Computed values

PBEsol gives MgZn2Al2 (I4/mmm) a DOS within ~0.4 eV of EF of 0.315 states/eV per atom.
r2SCAN predicts that the (110) face of Ba8AuIn2 (C2/m) (thickness t = 11.2 Å) has a mean nearest-neighbour distance of 3.443 Å, an extent of the slab's atomic coordinates along the surface normal of 10.81 Å and a shortest nearest-neighbor distance of 3.277 Å.
HSE06 gives SrTa2O6 (P-31m) a unit-cell edge length a of 5.309 Å, a c-axis lattice parameter of 5.336 Å, a density ρ of 6.953 g/cm³, a mean nearest-neighbour distance of 2.048 Å and a shortest nearest-neighbor distance of 1.983 Å.
r2SCAN gives Nb substituting for Ta in TiTaIr2 (P4/mmm) (1 in 8) a unit-cell edge length a of 2.920 Å, a c-axis lattice parameter of 7.191 Å, an average bond length at the dopant site (12 nearest neighbors) of 2.877 Å and a per-atom volume change ΔV/V0 of 0.029 %.
PBEsol gives the (110) face of SrMgLaIn (P4mm) (thickness t = 8.4 Å) a specific surface energy of 0.67 J m-2.
r2SCAN gives Mg2NdSi2 (P4/mmm) a magnetic moment of 0.69 μ_B/atom.
GFN1-xTB (tight binding) predicts that Al5Ga3P4As4 (Cm) has a V/N of 23.4 Å^3/atom.
PET-OMAD-S (machine-learned potential) gives the (100) face of YTe2 (P4/nmm) (thickness t = 11.0 Å) a specific surface energy of 0.48 J m-2.
optB88-vdW predicts that neutral iridium on the copper site (Ir_Cu) in IrCuAl2 (Fm-3m) (relative to the pure elements, supercell of 32 atoms) (remark: doubtful: it includes the strain energy of another functional's geometry) has a formation enthalpy of -1.59 eV.
HSE06 gives oxygen substituting for fluorine (O_F) (site 2 of 2) in LiVF6 (C2/m) (with 4.17% oxygen) a theoretical energy of the lowest unoccupied state relative to the highest occupied state of 3.199 eV, a total magnetic moment per cell of 1 μB and a maximum local spin moment of 0.880 μB.
PBEsol predicts that Ru2RhCoAl4 (R3m) has a softest optical mode frequency at q = 0 (negative if unstable) of 146.8 cm-1.
PET-MAD-S 1.6 (machine-learned potential) gives Cs2GeF2Br3Cl (Fmm2) a ΔEf of -1.95 eV per atom.